| crystal | symmetry | case | theory | result | measured |
|---|---|---|---|---|---|
| hexagonal Ba2Al2GeSi | P-6m2 | - | DFT-PBEsol | ρ_ph(300 K) along the most conductive axis 89.33 micro-ohm cm; maximum-to-minimum directional resistivity ratio 3.78; phonon contribution to the electrical resistivity at 77 K (Ziman formula) 26.12 micro-ohm cm; temperature coefficient of resistivity (TCR) due to electron-phonon scattering at 300 K 0.34 % per K; electron momentum relaxation time at 300 K (Drude model) 3.5 fs; ħω_p (PBEsol) 3.43 eV | - |
| KCu2NbS4 | Ama2 | - | r²SCAN+rVV10 | formation enthalpy -1.0 eV per atom | - |
| orthorhombic Pd2GaSb | Pmn21 | wavelength: 633, thickness: 10 | DFT-r2SCAN | smallest eigenvalue of the plasma frequency tensor 4.60 eV; reflectance at 633 nm 57 %; plasmonic figure of merit −ε′/ε″ at 633 nm 0.02; lightness L* 80; a* (redness/greenness) 0.00; CIE 1976 colour parameter b* 3 | - |
| tetragonal NH4I | P4/nmm | - | rev-vdW-DF2 | ρ_calc 2.96 g/cc; energy above the convex hull of competing phases -80 meV atom⁻¹ | NH4I (NaCl structure, Fm-3m): density = 2.514 g/cm³ |